An In atom (neighbours O at 2.04, 2.05, 2.17, 2.35 and 2.52 Å; nearest metal Zn at 3.05 Å; 2.82 Å from the defect) at an O vacancy (charge +1; the missing O was bonded to 3 In and 1 Ga; nearest metals Ga at 2.2 Å, In at 2.3 Å, In at 2.4 Å, In at 2.8 Å and In at 3.0 Å) in amorphous InGaZnO4 with a low mass density of 5.53 g cm⁻³ was studied in HSE06 on r2SCAN geometries (remark: a learned potential made the glass; this form is never the stable one in HSE06), where its s contribution to the local spin moment in the PAW sphere equals 0.004 electrons, its on-site p spin magnetisation within the PAW radius equals 0.010 electrons and its d-projected spin population within the atomic PAW sphere equals 0.008 electrons.